* Ta2VO15As3 (space group P-1), (001) surface: r2SCAN+rVV10 semilocal EA 7.39 eV, semi-local DFT ionization potential (IP) 9.63 eV
* BaRa2K2O4 (space group Cm), (010) surface: DFT (r2SCAN) semilocal EA 1.58 eV, semi-local DFT ionization potential (IP) 2.82 eV
* Ho2MgGeO6 (space group Pca21), (100) surface: DFT (r2SCAN) (remark: about 0.4 eV less on a face of like energy; 4f levels left out) semilocal EA 2.68 eV, semi-local DFT ionization potential (IP) 6.38 eV
* Ga11AgO12F12 (space group C2), (100) surface: r2SCAN+rVV10 semilocal EA 7.41 eV, semi-local DFT ionization potential (IP) 8.62 eV
* alpha-zinc silicate, (21-31) surface: r2SCAN+rVV10 (remark: about 0.6 eV more on a face of like energy) semilocal EA 3.87 eV, semi-local DFT ionization potential (IP) 7.32 eV
* Zn9Se8Cl2 (space group P42/nmc), (001) surface: r2SCAN+rVV10 semilocal EA 4.56 eV, semi-local DFT ionization potential (IP) 6.60 eV
* La3ZnAlSeS6 (space group P63), (10-10) surface: r2SCAN+rVV10 semilocal EA 3.01 eV, semi-local DFT ionization potential (IP) 5.17 eV
* CdMg4Te5 (space group I4/m), (310) surface: r2SCAN+rVV10 semilocal EA 4.37 eV, semi-local DFT ionization potential (IP) 4.83 eV
* CdHgGeS4 (space group Pc), (010) surface: r2SCAN+rVV10 semilocal EA 4.51 eV, semi-local DFT ionization potential (IP) 6.34 eV
* LiRbO (space group P6_3/mmc), (10-11) surface: DFT (r2SCAN) semilocal EA -1.74 eV, semi-local DFT ionization potential (IP) 1.26 eV
* Sr8K2Te9 (space group R-3m), (0001) surface: r2SCAN+rVV10 semilocal EA -0.64 eV, semi-local DFT ionization potential (IP) 1.48 eV
* luzonite-type GaIn3As4 (space group P-43m), (110) surface: r2SCAN+rVV10 semilocal EA 4.66 eV, semi-local DFT ionization potential (IP) 5.09 eV
* Zn2Ni(BF4)2F6 (space group P-3), (0001) surface: r2SCAN+rVV10 semilocal EA 9.19 eV, semi-local DFT ionization potential (IP) 11.20 eV
* InCa4TlLi2O8 (space group P2), (20-1) surface: r2SCAN+rVV10 (remark: a learned potential puts a cut that couldn't be used 0.39 J/m² lower) semilocal EA 3.08 eV, semi-local DFT ionization potential (IP) 5.55 eV
* BeSrBa2O4 (space group P-3c1), (0001) surface: r2SCAN+rVV10 semilocal EA 0.19 eV, semi-local DFT ionization potential (IP) 3.57 eV
* orthorhombic magnesium silicon nitride, (100) surface: DFT (r2SCAN) semilocal EA 0.92 eV, semi-local DFT ionization potential (IP) 5.68 eV
* Ti11Ba4O26 (space group P1), (110) surface: r2SCAN+rVV10 (remark: a learned potential puts a cut that couldn't be used 0.21 J/m² lower) semilocal EA 3.99 eV, semi-local DFT ionization potential (IP) 7.01 eV
* lanthanum oxyorthosilicate (space group C2/c), (20-1) surface: DFT (r2SCAN) semilocal EA 1.11 eV, semi-local DFT ionization potential (IP) 6.24 eV
* β-magnesium molybdate, (110) surface: DFT (r2SCAN) semilocal EA 2.98 eV, semi-local DFT ionization potential (IP) 7.27 eV
* Na2MgTiP2O12S (space group Cc), (010) surface: r2SCAN+rVV10 semilocal EA 4.58 eV, semi-local DFT ionization potential (IP) 7.15 eV
* AuCs3I2 (space group P4/mmm), (110) surface: r2SCAN+rVV10 semilocal EA 1.92 eV, semi-local DFT ionization potential (IP) 4.72 eV